DFT results

Crystal  Space group  Case  Method  Result
RhPt2Cd  C2/m  -  PBEsol+DMFT  calculated band gap 0.00 eV
PbTlRh2Ca  I4mm, no. 107  pressure: 5 GPa  r2SCAN  volume 21.6 Å³/atom
beta1-AlCu3  -  -  PET-OMat-S (machine-learned potential)  volume 12.4 Å³/atom
Sr3GaO  Pm-3m  -  HSE06  density of states within about 0.2 eV of the Fermi energy 0.712 states/eV per atom
W2Sr3O9  R-3m, no. 166  -  r2SCAN  enthalpy of formation -2.91 eV/atom
CaMgIn2  Fm-3m  -  r2SCAN  unit-cell edge length a 7.391 angstrom; mass per unit volume 4.838 g/cm3; mean nearest-neighbor separation 3.200 angstrom
InB6P7  Imm2  -  r²SCAN+D3(BJ)-ATM  density of states within about 0.4 eV of the Fermi energy 0.086 states/eV per atom
CGe8Si3  P3m1, no. 156  -  PET-OMAD-S (machine-learned potential)  incompressibility 78 GPa
Zn4SSe2Te  Pmm2, no. 25  -  PBEsol  Debye temperature ΘD from the average sound velocity 274.0 K
Ta2VCrCo2  C2/m  -  r2SCAN  enthalpy of formation -0.08 eV/atom
Sc2GeSb2Te7  P-3m1, no. 164  biaxially strained by -1% in the (0001) plane  HSE06  calculated minimum vertical band gap 0.744 eV
GaYLaSi  Amm2, no. 38  -  SCAN  volume 24.7 Å³/atom
Sn3SSe5  P3m1  -  LDA  average electron effective mass 0.31 mₑ
InGaAlAs3  P3m1  +1.5% uniaxial strain along [0001]  PET-MAD-S 1.6+D3(BJ) (machine-learned potential)  volume 24.5 Å³/atom
W2TaHf2N5  P3m1, no. 156  -  r2SCAN  density of states within about 0.2 eV of the Fermi energy 0.298 states/eV per atom
Li2MgPbSe4  I-4  -  r2SCAN  enthalpy of formation -1.00 eV/atom